Simulation summary

## a single Mo adatom at an A step (with a square microfacet) of Rh(111)
GGA-PBEsol results
remark: the same calculation in r2SCAN+rVV10 missed its lab check on metal adatoms; one such structure, met by chance
adsorption energy referenced to the free atom, for the incorporated or reconstructed state: -7.179 eV

## rhombohedral lithium metaniobate (#161), B$_{\mathrm{Li}}$, under the most favourable growth conditions for the dopant, Δμ_B = -1.21 eV and Δμ_Li = -1.97 eV relative to the elemental phases
r2SCAN with HSE06 band edges + a polaron self-interaction correction results
remark: not checked against measurements
formation energy at the VBM for charge state +1: -2.15 eV

## bare (110) face of tungsten, reaction Ru(EtCp)2 → Ru(EtCp)* + EtCp* (Ru(EtCp)2 = bis(ethylcyclopentadienyl)ruthenium) at a full inhibitor layer of ethanol (bound by EtOH → C2H5O* + ½ H2; 6.7 per nm²), 1.48 nm² slab cell, gas phase at 10 Pa
transition-state theory on rev-vdW-DF2//r2SCAN+rVV10 results
remark: not checked against measurements; from a constrained structure, not a true saddle; the final products' energy is unknown; the inhibitors move aside, over an unknown barrier; with estimated vibrations
common logarithm of the net per-site reaction rate in s⁻¹ at 150 °C, competition from other reactions ignored: -84.1
common logarithm of the net per-site reaction rate in s⁻¹ at 250 °C, competition from other reactions ignored: -68.4
common logarithm of the net per-site reaction rate in s⁻¹ at 350 °C, competition from other reactions ignored: -57.7

## ferroelectric t-KNbO$_3$(001) (P4mm) between (001)-oriented platinum plates with no voltage across them, 17 cation planes thick, ending in NbO2, fcc Pt strained to fit the film, abrupt single-domain model
PBEsol on r2SCAN+rVV10 geometries results
remark: not checked against measurements; sensitive to the k-mesh; carriers spilled into the film in r2SCAN+rVV10, so barriers and fields reflect a pinned band edge, not the interface
E$_⊥$ in the film (normal to the film plane, negative if opposing P): -1.4 MV/cm

## Ca-substituted m-phase HfO$_2$ (P21/c) with a Ca cation fraction of 6.25% and a compensating O-vacancy fraction of 3.12%, epitaxially strained to the (001) plane of the polar phase at -2% biaxial strain, in its own lowest-energy orientation, single Hf$_{30}$Ca$_2$O$_{62}$ SQS
GGA-PBEsol results
remark: not checked against measurements
theoretical bandgap (counting any defect levels): 3.56 eV

## amorphous InGaZnO4, O atom (bonded to 1 In and 2 Ga; 2.86 Å from the defect) at interstitial H (charge -1; as H on metal; nearest metals Ga at 1.7 Å, Zn at 1.8 Å, Ga at 2.9 Å, Zn at 2.9 Å and Ga at 3.2 Å)
HSE06 on r2SCAN geometries results
remark: such values missed their lab check; a learned potential made the glass; usually not the lowest form at this charge
nuclear quadrupole coupling constant C_Q of ¹⁷O: 5.23 MHz

## dried amorphous SiO$_2$ surface with strained, exposed Si and a free OH density of 1.4 nm⁻², Si atom (bonded to 3 O and C, and to O of the surface) of intact adsorbed Si(nPr)(OMe)3, θ = 0.69 nm⁻²
PBEsol ΔSCF on r2SCAN+rVV10 geometries results
remark: its lab check passed, but had no case like this; one small patch, and a learned potential made the glass; the surface is metastable, as it has a lower form
Si 2p3/2 core-electron binding energy (CEBE) from the adsorbate-free substrate's vacuum level on a scale anchored to one measured line: 108.45 eV
Si 2p3/2 core-level shift with respect to the substrate line: -0.12 eV

## lithium metatantalate (#161), LiNbO$_3$-type, uniaxial tension along [0001], other stress components relaxed
r²SCAN results
small-strain Young's modulus: 239 GPa

## N-substituted 2H-WSe$_2$ (P63/mmc, 6.25% of the Se sublattice, 2.0×10²¹ dopants/cm³), layered bulk, periodic dopants (q = 0), undoped r2SCAN+rVV10 cell, w/o SOC
HSE06 on r2SCAN+rVV10 geometries results
remark: not checked against measurements; its carriers are neither clearly free nor bound
energy of the conduction valley at 0.25 of the way from K to H relative to the band edge (undoped host): 0.260 eV
depth of the valence valley at K below the valence band edge (undoped host): 0.192 eV

## Pt(111) + 5.6 Cl nm⁻² (terrace), etch step *PtCl + *Cl → PtCl2(g) (the Pt is an adatom, and takes Cl from the terrace), periodic surface cell, 1.07 nm² in area
transition-state theory on RPBE//r2SCAN+rVV10 results
remark: not checked against measurements; its electronic state is in doubt; the products lie above the transition state; the saddle may be that of another motion
log10 k for crossing the barrier at 25 °C (k in s⁻¹): 11.0
log10 k for crossing the barrier at 250 °C (k in s⁻¹): 11.7
log10 k for crossing the barrier at 600 °C (k in s⁻¹): 12.1

## 2H-aluminium nitride, C$_{\mathrm{N}}$, charge +2, spin 1/2, about Cs symmetry, nucleus: C with 1 N at 1.59 Å and 4 Al at 1.95 to 2.30 Å, part of the defect and with the most spin
DD-PBE0 on HSE06 geometries results
remark: this charge is never the stable one; the ground state is unsure
isotropic ¹³C hyperfine coupling constant: 45.2 MHz
dipolar part of the ¹³C hyperfine interaction, (A∥ − A$_{iso}$)/2: 55.9 MHz
Voronoi atomic spin population ρ: 0.606 electrons

## otherwise clean Ge(001)-(2×1) surface, reaction BH2* → BH* + H* (decomposition of an adsorbed fragment; the group's H moves to a surface Ge atom that is bonded to its site, and its B atom bonds to a surface Ge atom that is bonded to its site) at neighbouring atoms of two dimers in one row (Ge-BH2 and Ge-H), slab model with a 2.56 nm² lateral cell
r2SCAN+rVV10 results
remark: not checked against measurements; other bonds change too; the surface rearranged as it relaxed
reaction energy: 0.29 eV